DFT results

| Crystal | Case | Functional | Remark | Result |
|---|---|---|---|---|
| In-Ga-Zn oxide (amorphous, 1:2:1 metal atomic ratio) | O atom (of those within 4 Å) whose 1s level changes most at interstitial H (charge -1) | r2SCAN ΔSCF | not checked against measurements; a learned potential made the glass; without the cell's charged background, about 0.2 eV higher per unit of positive charge; most sites include a lasting rearrangement of the glass; most sites probably have a lower form | mean shift in O 1s core-electron binding energy (ΔCEBE) across 31 sites, measured from the oxygen average in the defect-free film -0.23 eV; O 1s chemical shift with respect to the average O 1s binding energy in the defect-free film, lowest of 31 sites -0.85 eV; O 1s binding energy minus its mean over O atoms in the defect-free film, highest of 31 sites 0.75 eV; chemical shift of the O 1s binding energy with respect to its average in the defect-free film, averaged over the 6 O atoms bound to 2 Ga and 1 Zn -0.38 eV; chemical shift of the O 1s binding energy with respect to its average in the defect-free film, averaged over the 4 O atoms bound to 1 In and 2 Ga -0.49 eV; mean O 1s core-level binding-energy shift over the 4 sites bonded to 1 In, 2 Ga and 1 Zn (relative to the O mean in the defect-free film) 0.01 eV |
| amorphous Ga-Zn oxide (Ga:Zn = 1:2) | O atom (of a hydroxyl; neighbours Zn at 1.97 Å (which has 4 O), Zn at 2.07 Å (4 O), Zn at 2.08 Å (4 O); H at 0.973 Å; 0.97 Å from the defect) at interstitial H (charge +1; as a hydroxyl; nearest metals Zn at 2.5 Å, Zn at 2.5 Å, Zn at 2.5 Å, Zn at 2.8 Å and Zn at 2.8 Å) | r2SCAN ΔSCF | a learned potential made the glass; without the cell's charged background, about 0.2 eV higher per unit of positive charge | ΔEB(O 1s) with respect to the pristine-film O average 2.31 eV |
| In-Ga-Zn oxide (amorphous, 3:2:1 metal atomic ratio) | O atom (of a hydroxyl; neighbours Zn at 2.04 Å (which has 5 O), Zn at 2.15 Å (3 O), In at 2.51 Å (6 O); H at 0.993 Å; 0.99 Å from the defect) at interstitial H (charge -1; as a hydroxyl; nearest metals Zn at 2.2 Å, Zn at 2.4 Å, Zn at 2.5 Å, In at 3.0 Å and In at 3.1 Å) | r2SCAN ΔSCF | a learned potential made the glass; the structure isn't a minimum in HSE06; it may ionize in a larger cell; metals trap two of the electrons, and in HSE06 such forms are almost never as stable as charge +1; without the cell's charged background, about 0.2 eV higher per unit of positive charge | ΔEB(O 1s) with respect to the pristine-film O average 0.53 eV |
| SiO2/Si(001) stack under +1.5% biaxial strain (tensile) | O atom (bonded to 2 Si at 1.63 Å with an angle of 151°; 6.0 Å from the defect's centre; 5.0 Å into the amorphous SiO2 from the other interface) at interstitial H (charge +1; 4.7 Å into the amorphous SiO2 from the interface) in a stack | HSE06 ΔSCF | atoms' shifts narrowly missed their lab check; one small model of the interface | O 1s XPS peak shift toward higher binding energy from the average position inside the amorphous SiO2 before the defect is introduced 0.56 eV |
| clean Ru(0001) | O atom (bonded to C and Hf, and to Ru of the surface; one of 3 alike) of intact adsorbed Hf(OtBu)4, areal coverage of 0.63 per square nanometer | RPBE ΔSCF on r2SCAN+rVV10 geometries | not checked against measurements | core-level O 1s binding-energy shift (relative to O bonded to C and Hf in gaseous Hf(OtBu)4, after adding the adsorbate-free surface's work function) -0.36 eV |
| HfO2 on Si(001) | added O atom (bonded to 1 Si at 1.60 Å and 1 Hf at 2.08 Å with an angle of 162°; 0.6 Å into the amorphous HfO2 from the interface) at a Si dangling bond (backed by three Si) with added O (charge -1; 0.1 Å into the amorphous HfO2 from the interface) in a stack | HSE06 ΔSCF | atoms' shifts narrowly missed their lab check; one small model of the interface | O 1s XPS peak shift toward higher binding energy from the average position inside the amorphous HfO2 before the defect is introduced -1.08 eV |
| amorphous HfO2 on amorphous SiO2 | O atom (bonded to 1 Si at 1.63 Å and 2 Hf at 2.15 to 2.17 Å; 4.7 Å from the defect's centre; 0.2 Å into the amorphous SiO2 from the interface) at an O vacancy with added 2 F (charge 0; 0.8 Å into the amorphous HfO2 from the interface) in a stack | HSE06 ΔSCF | atoms' shifts narrowly missed their lab check; one small model of the interface; includes a wider rearrangement of the stack | ΔBE (O 1s, same atom, with defect minus without) 0.85 eV |
| amorphous InGaZnO4 of low density (5.24 g/cm³) | O atom (of a hydroxyl; neighbours Zn at 1.91 Å (which has 3 O), Zn at 1.95 Å (4 O); H at 0.968 Å; 0.97 Å from the defect) at interstitial H (charge +1; as a hydroxyl; nearest metals Zn at 2.5 Å, Zn at 2.6 Å, Ga at 3.3 Å, Zn at 3.4 Å and In at 3.4 Å) | LAK ΔSCF on r2SCAN geometries | a learned potential made the glass; includes a lasting rearrangement of the glass; without the cell's charged background, about 0.2 eV higher per unit of positive charge | ΔEB(O 1s) with respect to the pristine-film O average 1.11 eV |